crystal & case & theory & bond length d(Cu-F) [Å] & Cu–O(water) bond distance [Å] \\
\hline
aqueous [CuF3(H2O)]⁻ & square planar, doublet & B3LYP-D4/C-PCM with no outer waters & 1.890 & 2.047 \\